DFT results

* gas-phase abstraction Rh(Me-amd)(CO)₂ + Br → Rh(CH₃NC(CH₂)NCH₃)(CO)₂ + HBr, Me-amd: N,N'-dimethylacetamidinate: ωB97X-D3(BJ) Hirshfeld atomic charge of rhodium in product 1 0.22 e, r(Br–H) for the bond formed in the second product 1.42 angstrom, MBO of the newly formed Br–H bond in product 2 0.99, Br Hirshfeld charge (product 2) -0.10 e
* the gas-phase abstraction Rh(Me-amd)(CO)2 + O → Rh(CH3NC(CH2)NCH3)(CO)2 + OH, Me-amd: N,N'-dimethylacetamidinate: ωB97X-D3(BJ) Hirshfeld atomic charge of rhodium in product 1 0.22 e, r(O–H) for the bond formed in the second product 0.98 angstrom, MBO of the newly formed O–H bond in product 2 0.99, O Hirshfeld charge (product 2) -0.17 e